Calculations on SbPO2F6 (P-1) with SG4 yield a mean electron mass of 1.04 m_e.
Calculations on HgPbS2 (P-4m2) with GLLB-SC yield a mean electron mass of 0.31 m_e.
Calculations on PbP2Te4 (R-3m) with LAK (remark: doubtful) yield a mean electron mass of 0.16 m_e.
With TASK, we obtain for MgPtO3 (R3c) a mean electron mass of 1.75 m_e.
With r2SCAN meta-GGA, we obtain for CsRb3I8 (Cm) (remark: doubtful) a mean electron mass of 0.56 m_e.
With r2SCAN meta-GGA, we obtain for Rb2TlInBr4 (P2/m) a mean electron mass of 0.45 m_e.
Calculations on Zn5S2SeTe2 (R3m) with DFT (PBEsol) yield a mean electron mass of 0.10 m_e.
With SCAN, we obtain for γ-KNO3 a mean electron mass of 2.60 m_e.
With r2SCAN+D3(BJ), we obtain for CaHgF4 (P4/mmm) a mean electron mass of 0.52 m_e.
Calculations on Bi4S5Te (C2/m) with HSE06 hybrid DFT yield a mean electron mass of 0.20 m_e.
With N12-SX, we obtain for K4AuCl3 (Pm-3m) a mean electron mass of 0.63 m_e.
Calculations on NaAlS2 (P-3m1) with DFT-LDA yield a mean electron mass of 0.46 m_e.
Calculations on BeGePAs (I212121) with DFT (PBEsol) yield a mean electron mass of 0.31 m_e.
With r2SCAN+D3(BJ), we obtain for SrKTlO2 (C2/m) a mean electron mass of 0.64 m_e.
Calculations on GaAl2Te3 (C2/m) with rMGGAC yield a mean electron mass of 0.43 m_e.
With DFT (PBEsol), we obtain for K2LiSb (F-43m) a mean electron mass of 0.14 m_e.
With DFT (PBEsol), we obtain for InGaV2O8 (C2/m) a mean electron mass of 2.79 m_e.
With mBJ, we obtain for GaSbO3 (R3m) a mean electron mass of 0.58 m_e.
With HSE06 hybrid DFT, we obtain for AlGaSe3 (Cc) a mean electron mass of 0.26 m_e.
With DFT (PBEsol), we obtain for Cs2AgTlCl2F4 (I4/mmm) a mean electron mass of 0.57 m_e.
With r2SCAN meta-GGA, we obtain for Cs2Li3AgCl4I2 (P1) a mean electron mass of 0.48 m_e.
With r2SCAN meta-GGA, we obtain for ScSbO4 (Cmmm) a mean electron mass of 0.36 m_e.
Calculations on GeBiF5 (C2/c) with TASK yield a mean electron mass of 0.62 m_e.
With r2SCAN+D3(BJ)-ATM, we obtain for BaAu2SiSe2Te2 (C2) a mean electron mass of 0.51 m_e.